Calculated properties

Formula	Space group	System	Functional	Seebeck coefficient at 300 K (doping 1e+18 per cm³) [μV/K]	Seebeck coefficient at 300 K (doping 1e+19 per cm³) [μV/K]	Seebeck coefficient at 300 K (doping 1e+20 per cm³) [μV/K]	Seebeck coefficient at 300 K (doping 1e+21 per cm³) [μV/K]
ScCuSi	P-62m, #189	electrons	HSE06 + spin-orbit coupling	-9	-9	-9	-6